Simulation summary

Q: What does DFT (PBEsol) give for RbPbCl₃ [No. 148] (+1.6% biaxial strain parallel to (112̄0))?
A: The strain energy is 0.792 meV per atom and the avg. in-plane stress (+ = tension) is 0.227 GPa.

Task: estimate the PET-OMat-S (machine-learned potential) result for Cr₃Al₄ [No. 139] (-0.8% biaxial strain parallel to (001)).
Answer: strain energy 1.162 meV per atom and avg. in-plane stress (+ = tension) -1.734 GPa

Q: What does HSE06 hybrid DFT give for NiAs-type AlAs [No. 194] (-2% biaxial strain parallel to (0001)) (remark: doubtful)?
A: The strain energy is 7.956 meV per atom.

Q: What does MACE-MPA-0 (machine-learned potential) give for GdScSi [I4/mmm] (+1.5% biaxial strain in the (001) plane)?
A: The strain energy is 4.600 meV per atom and the avg. in-plane stress (+ = tension) is 2.089 GPa.

Q: What does PET-OMat-S (machine-learned potential) give for CrCo2PdN [P4/mmm] (+0.8% uniaxial strain along [001])?
A: The strain energy is 0.542 meV per atom and the axial stress under uniaxial loading (tensile positive) is 1.857 GPa.

Q: What does rev-vdW-DF2 give for Sn₅S₆Te₄ [No. 156] (+0.8% biaxial strain parallel to (0001)) (remark: doubtful)?
A: The strain energy is 0.822 meV per atom.

Q: What does PET-OMAD-S (machine-learned potential) give for K2TaNbO6 [Cm] (+1% uniaxial strain along [001]) (remark: doubtful)?
A: The strain energy is 0.577 meV per atom and the axial stress under uniaxial loading (tensile positive) is 1.192 GPa.

Q: What does EAM (force field) give for ZrTiCo₂ [No. 225] (-0.8% biaxial strain parallel to (111))?
A: The strain energy is 1.621 meV per atom and the avg. in-plane stress (+ = tension) is -2.175 GPa.

Task: estimate the PBEsol+D3(BJ) result for Au3Cu2 [P-3m1] (+3.6% uniaxial strain along [11-20]) (remark: doubtful).
Answer: strain energy -1.167 meV per atom

Q: What does PET-OMat-S (machine-learned potential) give for SrPtH4 [Immm] (+2.25% shear strain between [001] and [100])?
A: The strain energy is 0.227 meV per atom and the tangential stress is 0.235 GPa.

Task: estimate the PET-OMat-S (machine-learned potential) result for NpSi3 [P4/mmm] (+2.4% biaxial strain in the (001) plane, other dimensions held).
Answer: strain energy 12.63 meV per atom and avg. in-plane stress (+ = tension) 4.779 GPa

Q: What does PET-OMat-S+D3(BJ) (machine-learned potential) give for AgZnNbO4 [I-4] (-1.5% biaxial strain in the (001) plane)?
A: The strain energy is 0.628 meV per atom and the avg. in-plane stress (+ = tension) is -0.398 GPa.

Task: estimate the DFT (PBEsol) result for B₂O₃-I (under uniaxial strain of -1.5% in the [0001] direction).
Answer: strain energy 0.625 meV per atom and axial stress under uniaxial loading (tensile positive) -0.852 GPa

Task: estimate the PET-OMat-S (machine-learned potential) result for Co2TaSi2 [I4/mmm] (-2.4% biaxial strain in the (100) plane).
Answer: strain energy 15.79 meV per atom and avg. in-plane stress (+ = tension) -8.284 GPa

Task: estimate the MACE-MPA-0+D3(BJ) (machine-learned potential) result for Bi₃As₅Te₆ [No. 6] (-1% biaxial strain parallel to (001)).
Answer: strain energy 0.955 meV per atom and avg. in-plane stress (+ = tension) -0.525 GPa

Q: What does SevenNet-l3i5 (machine-learned potential) give for hexagonal Co₃N ((101̄0)-plane biaxial strain: +1.6%, cell clamped out of plane)?
A: The strain energy is 5.311 meV per atom and the avg. in-plane stress (+ = tension) is 5.273 GPa.

Task: estimate the PET-OMat-S (machine-learned potential) result for PrCuO₃ [No. 167] (strained +2.25% in shear between [112̄0] and [0001]).
Answer: strain energy 1.284 meV per atom and tangential stress 1.601 GPa

Task: estimate the DFT-LDA result for In₂B₂Al₃As₇ [No. 160] (-3% biaxial strain parallel to (0001)).
Answer: strain energy 19.31 meV per atom and avg. in-plane stress (+ = tension) -4.989 GPa

Task: estimate the r2SCAN+D3(BJ)-ATM result for N-Nb₂O₅ (-2.4% biaxial strain parallel to (001)).
Answer: strain energy 19.82 meV per atom and avg. in-plane stress (+ = tension) -9.278 GPa

Q: What does SCAN give for Ca₃Ga₂O₆ [No. 139] (under uniaxial strain of -1% in the [100] direction)?
A: The strain energy is 0.236 meV per atom and the axial stress under uniaxial loading (tensile positive) is -0.565 GPa.

Task: estimate the r2SCAN meta-GGA result for La₂Pt₂SiGe₃ [No. 38] (under uniaxial strain of -1.5% in the [001] direction) (remark: doubtful).
Answer: strain energy 1.789 meV per atom

Q: What does PET-OMat-S (machine-learned potential) give for W₂Co₃PtNi₂ [No. 25] (under uniaxial strain of -0.75% in the [001] direction)?
A: The strain energy is 0.509 meV per atom and the axial stress under uniaxial loading (tensile positive) is -1.829 GPa.

Task: estimate the r2SCAN meta-GGA result for Al4ZrTi2O12 [R-3] (-1.5% uniaxial strain along [11-20]).
Answer: strain energy 2.313 meV per atom and axial stress under uniaxial loading (tensile positive) -4.794 GPa

Q: What does DFT (PBEsol) give for beta-quartz SiO₂ (under uniaxial strain of -1.2% in the [0001] direction)?
A: The strain energy is 0.631 meV per atom and the axial stress under uniaxial loading (tensile positive) is -1.144 GPa.